DFT results

[r2SCAN meta-GGA] CaMgHg2As2 (space group No. 1) (remark: doubtful: the gap is so narrow that the bands may be crossed or inverted): calculated band gap = 0.12 eV
[DFT-LDA] Fe4Pt4Ni(100) (space group No. 139), 8.1 Å slab (remark: doubtful: it includes the strain energy of another functional's geometry): surface energy = 3.01 J/m²